First-principles data

Compound  Case  Theory  Remark  Quadrupole coupling C_Q of ¹¹⁵In [MHz]
melt-quenched amorphous InGaZnO₄ (quench rate 3 K/ps)  In atom (bonded to 6 O; to 5 O without the defect; 2.69 Å from the defect) at interstitial H (charge +1; as a hydroxyl; nearest metals Ga at 2.5 Å, Ga at 2.6 Å, In at 2.6 Å, In at 2.7 Å and In at 2.7 Å)  LAK on r2SCAN geometries  such values missed their lab check, which had only other elements; a learned potential made the glass; the sign means little, as η is near 1  -285